DFT results

revPBE+D3(BJ) gives a two-dimensional structure of rhombohedral CdCl<sub>2</sub> in #166 (layer number N = 1) an ionization energy of 7.9 eV.
PBEsol gives a two-dimensional structure of orthorhombic SnGeS<sub>2</sub> in #26 (4-layer) (remark: doubtful) an ionization energy of 5.1 eV.
PBEsol predicts that hexagonal Na<sub>3</sub>Bi(0001) surface in #194 (14.4 Å thick layer) has an ionization energy of 2.8 eV.
RPBE predicts that the (110) surface of NaAgO in F-43m (3.9 Å film) has an ionization energy of 4.4 eV.
PBE+D3(BJ) predicts that a two-dimensional structure of monoclinic SnHgSe<sub>2</sub> in #8 (2-layer) (remark: doubtful) has an ionization energy of 5.4 eV.
LDA gives alpha-cristobalite SiO<sub>2</sub>(001) surface in #92 (8.9 Å thick layer) an ionization energy of 8.4 eV. In the lab, SiO2 (amorphous) shows an ionisation energy of 9.4 eV.
PBEsol predicts that the (010) surface of Ga2AlAsSb2 in Imm2 (8.5 Å film) has an ionization energy of 4.7 eV.
PBE predicts that orthorhombic Sn<sub>2</sub>SiGe(110) surface in #44 (12.4 Å thick hydrogen-passivated film) has an ionization energy of 4.7 eV.
RPBE predicts that trigonal MgZn<sub>3</sub>S<sub>4</sub>(11-20) surface in #156 (9.6 Å thick layer) has an ionization energy of 6.1 eV.
HSE06@PBE predicts that wurtzite InP(10-10) surface in #186 (3.6 Å thick layer) has an ionization energy of 5.7 eV. As measured, InP (F-43m) has an ionisation energy of 5.7 eV (photoemission threshold).
PBE gives tetragonal HfO<sub>2</sub>(100) surface in #137 (10.7 Å thick layer) an ionization energy of 5.7 eV.
LDA gives monoclinic Ga<sub>3</sub>AlAs<sub>4</sub>(010) surface in #8 (9.9 Å thick layer) an ionization energy of 5.4 eV.